{"formula": "Zr3Ta on amorphous SiO2", "xc": "r2SCAN with HSE06 band edges", "remark": "a learned potential made the glass; doubtful", "EF − Ev at the interface [eV]": 5.639}
{"formula": "crystalline HfTa deposited on amorphous Al2O3, with 7 interfacial O atoms per nm²", "xc": "r2SCAN with HSE06 band edges", "remark": "a learned potential made the glass; doubtful", "EF − Ev at the interface [eV]": 4.704}